First-principles data

According to r²SCAN, Ba<sub>4</sub>Zr<sub>3</sub>SnO<sub>12</sub> in P4/mmm, #123 (+2% biaxial (001) strain at constant perpendicular cell length) has an energy relative to the unstrained cell of 13.64 meV/atom and a mean in-plane stress, positive in tension of 7.040 GPa.

At the GGA-PBEsol level, ScZnAlC<sub>2</sub> in P-4m2, #115 (under 1.5 GPa pressure) shows a change in volume of -1.164 %.

According to rSCAN, RuIrPtNi in Pmmm, #47 has a density of states within about 0.2 eV of the Fermi level of 1.472 states/eV per atom and a mean Fermi velocity of 3.218 10⁵ m/s.

At the GGA-PBEsol level, InCoF<sub>4</sub> in P-43m, #215 shows a net moment of 0.40 μB per atom.